Calculations on CaTiPt$_2$Al in #119 with r2SCAN yield an interband ε2 (0.5 eV) of 68, an interband ε2 (0.75 eV) of 24, an interband ε2 (1 eV) of 19, an interband ε2 (1.25 eV) of 29, an interband ε2 (1.5 eV) of 16 and an interband ε2 (2 eV) of 17.
With r2SCAN, we obtain for SrAg in #62 an interband ε2 (0.5 eV) of 50, an interband ε2 (0.75 eV) of 52, an interband ε2 (1 eV) of 32, an interband ε2 (1.25 eV) of 20, an interband ε2 (1.5 eV) of 13 and an interband ε2 (2 eV) of 8.6.
With r2SCAN, we obtain for Sc$_2$RhAl in #123 an interband ε2 (0.5 eV) of 15, an interband ε2 (0.75 eV) of 38, an interband ε2 (1 eV) of 33, an interband ε2 (1.25 eV) of 19, an interband ε2 (1.5 eV) of 18 and an interband ε2 (2 eV) of 17.
With r2SCAN, we obtain for Ni5PdP2 in Immm an interband ε2 (0.5 eV) of 71, an interband ε2 (0.75 eV) of 48, an interband ε2 (1 eV) of 30, an interband ε2 (1.25 eV) of 26, an interband ε2 (1.5 eV) of 24 and an interband ε2 (2 eV) of 18.
Calculations on Ba$_3$Ag$_4$Sn$_2$ in #12 with r2SCAN yield an interband ε2 (3 eV) of 5.3 and an interband ε2 (5 eV) of 5.1.
With r2SCAN, we obtain for SrNi$_2$P$_2$ in #129 an interband ε2 (0.5 eV) of 47, an interband ε2 (0.75 eV) of 34, an interband ε2 (1 eV) of 28, an interband ε2 (1.25 eV) of 19, an interband ε2 (1.5 eV) of 12 and an interband ε2 (2 eV) of 8.5.
Calculations on BaLaAg$_2$ in #11 with r2SCAN yield an interband ε2 (0.5 eV) of 47, an interband ε2 (0.75 eV) of 43, an interband ε2 (1 eV) of 36, an interband ε2 (1.25 eV) of 24, an interband ε2 (1.5 eV) of 17 and an interband ε2 (2 eV) of 11.
With r2SCAN, we obtain for MgWFe$_4$ in #216 an interband ε2 (0.5 eV) of 61, an interband ε2 (0.75 eV) of 55, an interband ε2 (1 eV) of 47, an interband ε2 (1.25 eV) of 36, an interband ε2 (1.5 eV) of 38 and an interband ε2 (2 eV) of 26.
Calculations on HfCu$_6$Ga$_6$ in #71 with r2SCAN yield an interband ε2 (3 eV) of 25 and an interband ε2 (5 eV) of 8.2.
With r2SCAN, we obtain for BaNiRhP$_2$ in #119 an interband ε2 (3 eV) of 8.5 and an interband ε2 (5 eV) of 6.8.
With r2SCAN+rVV10, we obtain for La$_3$Sb$_2$Te in #164 an interband ε2 (0.5 eV) of 0.67, an interband ε2 (0.75 eV) of 0.20, an interband ε2 (1 eV) of 0.12, an interband ε2 (1.25 eV) of 0.15, an interband ε2 (1.5 eV) of 2.2 and an interband ε2 (2 eV) of 7.0.
Calculations on VNi$_6$Sn in #123 with r2SCAN yield an interband ε2 (3 eV) of 14 and an interband ε2 (5 eV) of 6.6.
With r2SCAN, we obtain for Ca3Ag2Au in P4/mmm an interband ε2 (3 eV) of 4.3 and an interband ε2 (5 eV) of 3.5.
With r2SCAN, we obtain for CrMn$_2$B$_6$ in #71 an interband ε2 (3 eV) of 19 and an interband ε2 (5 eV) of 15.
With r2SCAN, we obtain for TiPd$_6$In$_5$ in #65 an interband ε2 (0.5 eV) of 76, an interband ε2 (0.75 eV) of 48, an interband ε2 (1 eV) of 37, an interband ε2 (1.25 eV) of 33, an interband ε2 (1.5 eV) of 31 and an interband ε2 (2 eV) of 19.
With r2SCAN, we obtain for LaScIr in #62 an interband ε2 (0.5 eV) of 60, an interband ε2 (0.75 eV) of 43, an interband ε2 (1 eV) of 36, an interband ε2 (1.25 eV) of 27, an interband ε2 (1.5 eV) of 19 and an interband ε2 (2 eV) of 15.